DFT results

- CdZn2S3 [I-4m2]: PET-MAD-S 1.6+D3(BJ) (machine-learned potential) volume per atom 21.0 Å3/atom
- CoP [Pnma]: GGA-PBEsol ΔEf -0.70 eV atom⁻¹; vs experiment: formation enthalpy = -35 kcal/mol (298 K)
- WMoTe4 [P-6m2], In substituting for Mo, 1 in 4: PET-OMat-S (machine-learned potential) (remark: doubtful: it includes the strain energy of another functional's geometry) substitution energy 2.53 eV
- rutile VO2 [P42/mnm], (100) surface, 6.8 Å film: RPBE WF 5.52 eV; vs experiment: VO2 (P21/c): work function = 4.81 eV
- tetragonal BaFe2As2, (101) slab, 11.3 Å thin film: GGA-PBE (remark: doubtful) E_surf 1.18 J/m^2
- Si2CN4 [Aea2], (100) slab, 13.8 Å thin film: PBE+D3 EA 3.05 eV
- MgZn2O3 [P3m1], (11-20) slab, 8.2 Å thin film: PBE+D3(BJ) EA 3.97 eV
- Ba2SnPbZr4O12 [Amm2]: r²SCAN (remark: doubtful: the cell and its end members may not have kept one structure) excess enthalpy over a mechanical mixture of Pmm2 BaPbZr2O6 and Pmm2 BaSnZr2O6 -3.343 meV atom⁻¹
- Ti3MoAl8 [Amm2], point defect Va_Ti (q = 0) (site 3 of 3), simulation box of 36 atoms: r²SCAN N(E) within ~0.4 eV of EF 0.446 states/eV per atom
- ordered In0.5Ga0.5N [P3m1], point defect Va_Ga (q = 0) (site 1 of 3), 36-atom cell, μi = μi(pure element): GGA-PBEsol defect formation enthalpy ΔHf 7.22 eV
- PtBi2 [I4/mmm]: GGA-PBE ΔEf -0.11 eV atom⁻¹
- ordered SbCl1.5I1.5 [P31m], ultrathin sheet, layer number N = 1: rSCAN (remark: doubtful) EA 4.51 eV
- CsCl-type RhAl, (110) slab, 8.5 Å thin film: PET-OMAD-S (machine-learned potential) E_surf 1.92 J/m^2
- As2S3 [C2/m], point defect Sn_As (6-fold site), 1/12 substitution: rev-vdW-DF2 (remark: doubtful: the moment doesn't fit the electron count, so bands are partly filled on this k-mesh) calculated largest energy gap near the Fermi level 0.526 eV, calculated ε(lowest unoccupied) − ε(highest occupied) 0.000 eV; vs experiment: undoped As2S3 (amorphous): optical gap = 2.3 eV (approximate one-photon absorption edge)
- CdSnO3 [C2/m], point defect Va_Sn (q = 0), simulation box of 30 atoms: GGA-PBEsol total magnetization of the cell 4 μB, maximum spin magnetic moment on a single atom 0.803 μB
- ordered ScTa0.5Nb0.5O4 [Cmmm], (010) slab, 10.4 Å thin film: HSE calculated lowest direct bandgap 3.437 eV